Calculated properties

LiOH·H2O [C2/m, no. 12] by optB86b-vdW → density 1.26 g/cm³, energy above competing phases 61 meV/atom; vs measured: LiOH(H2O) (monoclinic, C2/m): density 1510 kg/m³ (298 K)
MnHg2 [P6/mmm] by PBE → energy of formation 0.38 eV/atom
RuNbSi [Ima2, no. 46] by PBE → energy of formation -0.67 eV/atom
La5NiSe4 [R-3m] by r²SCAN+rVV10 → largest atomic moment 0.24 μB, magnetisation 0.04 T, size of the spin polarisation at Fermi level 5 %, lead of parallel spins over the best other order 1 meV per magnetic atom